r²SCAN50 predicts that the neutral point defect V_Rb (16-fold site) in Rb4Au2O (C2/m) (35-atom simulation cell) has a net spin moment of the cell of 1 μB and a largest spin moment on one atom of 0.104 μB.
PBEsol predicts that the neutral point defect V_Cd in CdSnAs2 (P-4m2) (32-atom simulation cell) (remark: doubtful) has a net spin moment of the cell of 0.352 μB and a largest spin moment on one atom of 0.024 μB.
r²SCAN+D3(BJ) gives the point defect Zr_Ba (4-fold site) in palmierite-type Ba3Nb2O8 (1/6 substitution) (remark: doubtful: the moment doesn't fit the electron count, so bands are partly filled on this k-mesh) a net spin moment of the cell of 1.75 μB and a largest spin moment on one atom of 0.494 μB.
PBEsol predicts that the point defect Fe_Mn in Sr2MnS2F2 (P-4m2) (1/4 substitution) has a net spin moment of the cell of 1 μB and a largest spin moment on one atom of 3.757 μB.
PBEsol predicts that the point defect Fe_In in chalcopyrite AgInTe2 (1/10 substitution) (remark: doubtful: the moment doesn't fit the electron count, so bands are partly filled on this k-mesh) has a net spin moment of the cell of 4.252 μB and a largest spin moment on one atom of 3.191 μB.
TPSS predicts that Fe substituting for Al in BaAl2O4 (P6322) (25% Fe) has a net spin moment of the cell of 5 μB and a largest spin moment on one atom of 3.570 μB.
TASK gives V substituting for U in Na4UO5 (I4/m) (1 in 4) a net spin moment of the cell of 0.990 μB and a largest spin moment on one atom of 0.266 μB.
vdW-DF-cx predicts that the neutral point defect Li_Si in Li2BaSiTe4 (I-42m) (32-atom simulation cell) (remark: doubtful: the moment doesn't fit the electron count, so bands are partly filled on this k-mesh) has a net spin moment of the cell of 1.717 μB and a largest spin moment on one atom of 0.235 μB.
PBEsol predicts that the neutral point defect Nb_K in KNbO3 (Amm2) (30-atom simulation cell) (remark: doubtful) has a net spin moment of the cell of 0.233 μB and a largest spin moment on one atom of 0.097 μB.
PBEsol+SOC predicts that the neutral point defect H_i in TlCdSbBr6 (P312) (27-atom simulation cell) has a net spin moment of the cell of 0.990 μB, a largest spin moment on one atom of 0.334 μB and a largest orbital moment on one atom, in size of 0.033 μB.
PBEsol predicts that vanadium at the Cr position in MgCoCrS4 (Imma) (1/4 substitution) has a net spin moment of the cell of 11 μB and a largest spin moment on one atom of 2.697 μB.
N12 gives the point defect Si_C in MnHgC4N4Se4 (I-4) (1/8 substitution) a net spin moment of the cell of 9.999 μB and a largest spin moment on one atom of 4.211 μB.
BLYP predicts that the point defect Bi_Te (site 1 of 7) in Cd8SeTe7 (P3m1) (1/21 substitution) (remark: doubtful: the moment doesn't fit the electron count, so bands are partly filled on this k-mesh) has a net spin moment of the cell of 0.570 μB and a largest spin moment on one atom of 0.127 μB.
r²SCAN gives the point defect Sb_Se in NaAlSe2 (C2/c) (1/16 substitution) a net spin moment of the cell of 0.999 μB and a largest spin moment on one atom of 0.303 μB.
r²SCAN gives the point defect Bi_Te (next to 4 Y) in SrY2Te4 (Cmcm) (1/16 substitution) a net spin moment of the cell of 0.999 μB and a largest spin moment on one atom of 0.306 μB.
r²SCAN+rVV10 gives a neutral O vacancy in BaFeTeO6 (P312) (27-atom cell) a net spin moment of the cell of 14 μB and a largest spin moment on one atom of 4.019 μB.
BEEF-vdW gives the point defect Sb_V in trirutile Ta2VO6 (1/4 substitution) (remark: not the ground state; doubtful: the moment doesn't fit the electron count, so bands are partly filled on this k-mesh) a net spin moment of the cell of 8.67 μB and a largest spin moment on one atom of 2.428 μB.
r²SCAN predicts that the point defect Ga_Co in hcp Co (P6_3/mmc) (1/36 substitution) (remark: doubtful) has a net spin moment of the cell of 60.56 μB.
PBEsol predicts that Zr substituting for Tl in PbTl2OsO6 (R-3) (1 in 6) (remark: doubtful: the moment doesn't fit the electron count, so bands are partly filled on this k-mesh) has a net spin moment of the cell of 0.689 μB and a largest spin moment on one atom of 0.363 μB.
LDA predicts that the neutral point defect V_Y in Y2Sc4InN7 (R-3m) (42-atom simulation cell) (remark: doubtful: the moment doesn't fit the electron count, so bands are partly filled on this k-mesh) has a net spin moment of the cell of 1.799 μB and a largest spin moment on one atom of 0.463 μB.
HLE16 gives the point defect Pb_Nb in Ba2LaNbO6 (C2/m) (1/4 substitution) a net spin moment of the cell of 1.011 μB and a largest spin moment on one atom of 0.094 μB.
N12 predicts that the point defect Cr_In in corundum-type In2S3 (1/12 substitution) has a net spin moment of the cell of 2.994 μB and a largest spin moment on one atom of 2.685 μB.
r²SCAN predicts that F substituting for O (next to 2 Mn and 1 Pd) in a sheet of MnPdO4 (1 in 24) (remark: not the ground state) has a net spin moment of the cell of 17 μB and a largest spin moment on one atom of 2.712 μB.
LDA predicts that the point defect Re_Ge in cubic In2Ge2O7 (1/8 substitution) (remark: doubtful: the moment doesn't fit the electron count, so bands are partly filled on this k-mesh) has a net spin moment of the cell of 2.889 μB and a largest spin moment on one atom of 1.867 μB.